Computed values

HSE06 predicts that lithium gold bromide (Li$_{4}$AuBr$_{5}$) [R3m] has a theoretical E$_{gap}$ of 2.58 eV.
BEEF-vdW gives cesium calcium phosphide (CsCaP) [P4/nmm] a softest optical mode frequency at q = 0 (negative if unstable) of 49.58 cm-1.
HISS gives VNiSi [Imma] (on the lattice of NbNiSi) a theoretical E$_{gap}$ of 0.00 eV.
PET-OMat-S (machine-learned potential) gives indium gallium aluminum phosphide (InGa$_{4}$AlP$_{6}$) [P3m1] a c$_{44}$ of 39.59 GPa, a ν$_{VRH}$ of 0.248, a H$_{V}$ (empirical estimate) of 6.697 GPa, a longitudinal sound speed in the polycrystalline material of 5.854 km/s, an aggregate shear-wave velocity V$_{S}$ of 3.390 km/s and a Θ$_{D}$ (elastic) of 401.3 K.
r²SCAN predicts that AuPt2Zn [I-4m2] has a volume of 15.4 Å³ per atom.
GGA-PBEsol gives LaCu2Ga3 [P6/mmm] an electrical resistivity at 300 K of 16.3 μΩ cm.
GGA-PBEsol gives HfZrTiO6 [P3m1] (remark: doubtful: it includes the strain energy of another functional's geometry) a formation energy of -3.18 eV per atom.
r²SCAN predicts that intermetallic Ba$_{2}$IrCu [R3m] (+0.75% isotropic strain within the (0001) plane) (remark: doubtful) has an avg. Fermi velocity v$_{F}$ of 2.694 10⁵ m/s.
LDA predicts that intermetallic Sr$_{2}$Au [Fm$\bar{3}$m] has a volume of 34.1 Å³ per atom.
optB88-vdW gives AlInZn$_{3}$Se$_{3}$S$_{3}$ [P1] a volume of 23.9 Å³ per atom.
GGA-PBEsol predicts that Co$_{2}$SbAsS$_{2}$ [P2$_{1}$] has a volume of 14.9 Å³ per atom.
Measurements on unstrained ZnO (hexagonal) find a band gap of 3.2 eV (300 K, direct). evGW0@r2SCAN gives zinc oxide (ZnO) [P4$_{2}$/mnm] (+2.4% strain along [001], no Poisson relaxation) a theoretical E$_{gap}$ of 2.70 eV.
PET-OMat-S (machine-learned potential) gives strontium iridium indium silicide (Sr$_{2}$Ir$_{2}$InSi) [P4mm] (remark: without LO-TO splitting) an ω$_{max}$(Γ) of 338 cm-1.
WC gives L12 Ni3Sn [Pm-3m] (-0.8% uniaxial strain along [001]) a N(E) within ~0.2 eV of E$_{F}$ of 0.690 states/eV per atom and an avg. Fermi velocity v$_{F}$ of 1.475 10⁵ m/s.
rev-vdW-DF2 gives Ca$_{2}$Sr$_{2}$Sb$_{2}$S [I4/mmm] a theoretical E$_{gap}$ of 0.77 eV.
GGA-PBEsol predicts that CaTiV2O8 [I-4m2] has a volume of 11.7 Å³ per atom.
PET-OMat-S (machine-learned potential) predicts that Be$_{3}$HgS$_{2}$Te$_{2}$ [Cm] has a formation energy of -0.53 eV per atom.
optPBE-vdW gives intermetallic NiCu$_{2}$ [I4/mmm] a softest optical mode frequency at q = 0 (negative if unstable) of 147.5 cm-1.
PET-MAD-S 1.6 (machine-learned potential) gives potassium lithium zinc sulfide (KLiZnS$_{2}$) [I$\bar{4}$m2] a formation energy of -1.35 eV per atom.
GGA-PBEsol predicts that magnesium manganese phosphide (MgMn$_{2}$P$_{2}$) [P$\bar{3}$m1] has a c$_{13}$ of 41.37 GPa, a c$_{33}$ of 188.6 GPa, a c$_{44}$ of 48.60 GPa, a largest local spin magnetic moment μ$_{spin}$ of 1.040 Bohr magnetons, a ν$_{VRH}$ of 0.337 and a longitudinal sound speed in the polycrystalline material of 6.089 km/s.
GGA-PBEsol predicts that La3ScS6 [P3m1] has a bulk modulus B of 67 GPa.
r²SCAN predicts that intermetallic Mn$_{2}$Fe$_{4}$AlIn$_{5}$ [I4/mmm] has a theoretical E$_{gap}$ of 0.00 eV.
GGA-PBEsol predicts that intermetallic V$_{3}$MoW [Cmcm] has a formation energy of -0.09 eV per atom.
r²SCAN predicts that intermetallic Rh$_{2}$In$_{2}$Sn [P$\bar{3}$m1] (+1.5% isotropic strain within the (0001) plane) has a softest optical mode frequency at q = 0 (negative if unstable) of 101.0 cm-1.